Within DFT-r2SCAN, the hcp Ru Σ7 (21-30)[0001] symmetric tilt GB with Zn at the boundary (substitutional at Ru site, 3.28 solute atoms/nm²) is found to have a shortest Zn-Ru distance of 2.69 Å, a Bader charge of the Zn solute of 0.39 e and an expansion normal to the boundary, relative to the clean one of 0.06 Å.